First-principles data

compound, system, theory, remark, zero-point correction to the activation energy of diffusion [eV]
additional C atom in a-Ta36Si14N50, ensemble average over cells, r²SCAN, "not checked against measurements; the glass itself settled at a site, which makes this unsure; a learned potential made the glass", -0.02